Computed values

* single-layer Ga2Se3 with an α-In2Se3-type structure, -4% equibiaxial strain, relaxation seeded with a polar structure, top/bottom metal coordination 6/4: r2SCAN (remark: not checked against measurements) lattice constant a 3.641 Å, thickness between the outermost atomic planes 6.42 Å, height of the middle anion above the metals' mean 0.345 Å, P_2D (out of plane, positive upward) -12.07 pC/m, ΔV (vacuum above minus vacuum below) -1.364 V, mean in-plane 2D stress (positive if tensile) -6.53 N/m
* clean ruthenium (0001) surface, tetrakis(dimethylamido)hafnium adsorbed on a full inhibitor layer of hexamethyldisilazane (bound by SiMe3(NHSiMe3) → Si2C6H18N* + ½ H2; 1.9 per nm²), lateral cell area 1.57 nm², under 10 Pa of gas: transition-state theory on optB88-vdW//r2SCAN+rVV10 (remark: not checked against measurements; with estimated vibrations) log10 θ_eq of the intact molecule at 250 °C, neglecting reactions -8.1
* N_O in amorphous In-Ga-Zn-O (In:Ga:Zn = 1:1:4), oxygen site, original nearest neighbors: Ga 1.82 Å, Zn 1.90 Å, Zn 1.94 Å: DD-PBE0 (remark: a learned potential made the glass; not checked against measurements, and a related check on crystals missed; one site in one model) E_CBM - E(+1/-1) 1.08 eV, E(+1/-1) - E_VBM 2.21 eV
* gas-phase dissociative electron attachment e⁻ + Se(NH2)(NEtMe) → Se(NEtMe) + NH2⁻: r2SCAN-D4//ωB97X-D3(BJ) (remark: not checked against measurements) thermochemical threshold at 0 K 1.46 eV
* a-Si3N4 surface at coverages of 4.3 nm⁻² for NH2 and 4.3 nm⁻² for NH, surface N atom (bonded to 3 Si; 3.0 Å below the surface's top heavy atom; one of 11 alike): r2SCAN+rVV10 (remark: one small patch, and a learned potential made the glass; the surface is metastable, as it has a lower form) minimum bond distance r_min(N–Si) 1.74 Å, longest N-Si bond distance 1.79 Å
* adsorbate-free Ir(111), C atom (in C14H17Ru; bonded to C and Ru, and to 3 Ir of the surface) of reacted Ru(EtCp)2 (split into C14H17Ru (on Ir) and H (on Ir)), coverage 0.98 × 10¹⁴ cm⁻²: RPBE ΔSCF on r2SCAN+rVV10 geometries (remark: its lab check passed, but had no case like this; other products may be lower) E_B(C 1s) (E_F = 0, calibrated to one experimental line) 284.24 eV
* CoSi2 [No. 225], Sb_Si defect: r2SCAN (remark: not checked against measurements) formation energy relative to the most stable Sb site in the extreme Co-rich limit, where a native defect has zero formation energy 0.00 eV, formation energy relative to the most stable Sb site in the extreme Si-rich limit, where a native defect has zero formation energy 0.00 eV, ΔE_f relative to the most stable Sb site (midpoint chemical potentials) 0.00 eV
* Si2N2O (amorphous), reaction Si-O + H2 → Si-H + H-O of one molecule with one Si-O bond, lowest identified by screening such bonds: PBE0-D3(BJ) on r2SCAN+rVV10 geometries (remark: the same calculation in r2SCAN+rVV10 missed its lab check on reaction energies; a learned potential made the glass) E(product) − E(empty glass) − E(free molecule) -0.23 eV
* SiOC(CH3)(CHC(CH3)(O))_ad → acac_ad + Si_ad on molybdenum (111), acac: acetylacetonate: harmonic transition-state theory on RPBE//rev-vdW-DF2 (remark: the barrier may be too low, as DFT didn't follow the whole path) log10 of the forward rate constant in s⁻¹ at 200 °C 10.5, log10 of the forward rate constant in s⁻¹ at 300 °C 11.0, log10 of the forward rate constant in s⁻¹ at 400 °C 11.4, log10 of the reverse rate constant in s⁻¹ at 300 °C, per site at unit coverages 4.3
* Si(100)(2×1)-F, one F atop each dimer atom, etch step (*Si)2(*SiF)Si• + F2(g) → (*Si)2(*SiF)SiF + F(g) (the dangling bond taking F from F2), A = 1.18 nm² per surface cell: RPBE//r2SCAN+rVV10 (remark: not checked against measurements; other bonds change too) net reaction energy including product desorption, relative to the separated reactants -3.53 eV
* a-Ga2O3, O atom (bonded to 3 Ga; to 4 Ga without the defect; 3.35 Å from the defect) at interstitial H (charge +1; as a hydroxyl; nearest metals Ga at 2.5 Å, Ga at 2.6 Å, Ga at 2.6 Å, Ga at 3.2 Å and Ga at 3.3 Å): LAK on r2SCAN geometries (remark: such values missed their lab check; a learned potential made the glass) ¹⁷O quadrupole coupling C_Q (eQV_zz/h) 3.23 MHz
* amorphous InGaZnO4, O atom (bonded to 2 Ga and 2 Zn; to 1 In, 2 Ga and 2 Zn without the defect; 2.69 Å from the defect) at an O vacancy holding one H (charge -1; as H on metal; the missing O was bonded to 1 In and 3 Ga; nearest metals Ga at 2.0 Å, Ga at 2.2 Å, Ga at 2.5 Å, In at 2.5 Å and In at 2.9 Å): LAK on r2SCAN geometries (remark: such values missed their lab check; a learned potential made the glass; metals trap two of the electrons, and in HSE06 such forms are almost never as stable as charge +1) ¹⁷O quadrupole coupling C_Q (eQV_zz/h) -2.19 MHz
* amorphous phase of In-Ga-Zn-O with 2:1:1 cation stoichiometry, In atom (bonded to 4 O; to 5 O without the defect; 2.68 Å from the defect) at an O vacancy (charge 0; the missing O was bonded to 4 In; nearest metals In at 1.7 Å, In at 1.9 Å, In at 2.4 Å, In at 2.7 Å and In at 3.6 Å): HSE06 on r2SCAN geometries (remark: such values missed their lab check, which had only other elements; a learned potential made the glass) ¹¹⁵In quadrupole coupling C_Q (eQV_zz/h) -256 MHz
* calcium-doped HfO2 in the polar Pca2_1 phase, Ca on 6.25% of cation sites with compensating V_O on 3.12% of O sites, one Hf30Ca2O62 quasi-random supercell as a single-domain (001) film, equibiaxial strain of 0%, Voigt axes set with 1 on the long axis and 3 on the polarization vector counted from the fluorite structure: r2SCAN+rVV10 (remark: not checked against measurements) e33 -1.18 C/m2, e31 -1.13 C/m2, e32 -1.41 C/m2, e15 -0.18 C/m2, e24 0.52 C/m2
* the gas-phase oxidative addition Ir(hfac)(CO) + NH3 → IrH(hfac)(NH2)(CO), hfac: hexafluoroacetylacetonate: ωB97M-V//ωB97X-D3(BJ) (remark: this method missed its lab check on transition metals' reaction enthalpies; a species has a lower, rearranged form) reaction enthalpy ΔH_r (298 K) -137.8 kJ mol⁻¹, reaction Gibbs free energy (T = 100 °C, p = 1 bar) -78.9 kJ mol⁻¹, reaction Gibbs free energy (T = 200 °C, p = 1 bar) -63.0 kJ mol⁻¹, reaction Gibbs free energy (T = 300 °C, p = 1 bar) -47.3 kJ mol⁻¹, reaction Gibbs free energy (T = 400 °C, p = 1 bar) -31.8 kJ mol⁻¹
* the reaction Al(CH3)Br2* → Al(CH3)Br* + Br* on Al-terminated Al3Ta(110): RPBE//rev-vdW-DF2 reaction barrier measured from the adsorbed reactant 0.34 eV, saddle-point energy with respect to the gaseous reactant -0.85 eV
* alpha-Al2O3 [No. 167], Fe_i defect, charge +1, spin 3/2, about Ci symmetry, nucleus: O with 4 Al at 1.88 to 2.04 Å and 1 Fe at 2.06 Å, 2.06 Å from the atom with the most spin, mean of 4 alike: HSE06 l = 1 component of the spin population in the atom's PAW sphere 0.026 electrons
* subsurface interstitial O under the Ni/Si-terminated NiSi(111) surface, axes b < a < c, the most weakly bound atom of an adsorbed layer of 5.2 O atoms/nm² (4 per cell), with the others left on the surface, most stable site 2.15 to 4.3 Å deep: rev-vdW-DF2 (remark: this method missed its lab check on pure metals; the layer reconstructs the surface, and other reconstructions may be lower) energy relative to the O adatom 2.34 eV
* dissociative electron ionisation of an isolated GeH(CF3) molecule into GeH⁺, neutral CF3 and 2 outgoing electrons: ωB97M-V//ωB97X-D3(BJ) (remark: not checked against measurements) thermochemical threshold at 0 K 10.42 eV
* polar Pca2₁ HfO2 with cation-site fractions of 12.5% Sc and 12.5% Nb, no applied stress, random alloy modelled by one Hf24Sc4Nb4O64 SQS, single-domain, axis convention: 1 the longest axis, 3 parallel to P on the fluorite-referenced branch: r2SCAN (remark: not checked against measurements) stiffness tensor element c11 340 GPa, stiffness tensor element c22 395 GPa, stiffness tensor element c33 393 GPa, stiffness tensor element c23 124 GPa, stiffness tensor element c13 92 GPa, stiffness tensor element c12 124 GPa
* adsorbed AlCl3 on hydroxylated hexagonal-phase La2O3(0001) with a hydroxyl density of 10.0 OH nm⁻², coverage 0.83 × 10¹⁴ cm⁻², molecular state: RPA@PBEsol//r2SCAN+rVV10 (remark: not checked against measurements; partly dissociated, with a bond stretched by over 18%; one of several forms of this termination; counts from the monomer, though the vapour can be largely dimers; the surface is metastable, as it has a lower form; a bond of the surface opens) adsorption energy (negative if bound) -3.65 eV
* amorphous HfO2 with 6.7 OH per nm², reaction C4H10O3P* + H2O → BuPO3H2 + OH* at a full inhibitor layer of butylphosphonic acid (bound by BuPO3H2 + OH* → PC4H10O3* + H2O; 3.3 per nm²), 1.19 nm² cell: optB88-vdW//r2SCAN+rVV10 (remark: r2SCAN+rVV10 missed its lab check on layers' densities and losses; one patch of a glass that a learned potential made) final-state energy with products adsorbed, relative to reactants at infinite separation -0.08 eV, energy of the separated products relative to the separated reactants 2.25 eV, E_des of the gaseous product 2.32 eV
* gaseous TaCl2, name: tantalum dichloride: ωB97X-D3(BJ) (remark: a ground state's spin is unsure) Ta–Cl distance (center to ligand) 2.297 Å, θ(Cl–Ta–Cl) 180 deg
* Nb3Ru5B2 [P4/mbm], r2SCAN structure: r2SCAN+SOC + Boltzmann transport with a constant mean free path (remark: not checked against measurements) transverse ordinary magnetoresistance Δρ/ρ_0 (three-axis mean, B × mean free path = 100 T·nm) 2.0 %, transverse ordinary magnetoresistance Δρ/ρ_0 (three-axis mean, B × mean free path = 1000 T·nm) 41 %, longitudinal orbital MR ratio [ρ(B) − ρ(0)]/ρ(0) at Bℓ = 100 T nm, three-axis mean 0.25 %, longitudinal orbital MR ratio [ρ(B) − ρ(0)]/ρ(0) at Bℓ = 1000 T nm, three-axis mean 5.2 %